Simulation summary

[HSE06 on r²SCAN geometries] reduced-density amorphous InGaZnO4 (ρ = 4.75 g cm⁻³), In atom (bonded to 4 O; 3.19 Å from the defect) at an O vacancy (charge 0; the missing O was bonded to 1 In and 1 Ga; nearest metals In at 1.6 Å, Ga at 1.6 Å, In at 3.2 Å, Zn at 3.6 Å and Ga at 3.8 Å) (remark: such values missed their lab check, which had only other elements; a learned potential made the glass; the sign means little, as η is near 1): ¹¹⁵In quadrupolar coupling constant C_Q = -210 MHz
[optB88-vdW//r²SCAN+rVV10] amorphous Si3N4 with 4.3 NH2 and 4.3 NH per nm², RuO4 adsorbed on a full inhibitor layer of pivalic acid (bound by tBuCOOH + NH2* → C5H9O2* + NH3; 3.4 per nm²), 1.16 nm² cell (remark: not checked against measurements; its electronic state is in doubt; one patch of a glass that a learned potential made; the slab has a lower form): molecular adsorption energy, E(surface + molecule) − E(surface) − E(molecule) = -0.43 eV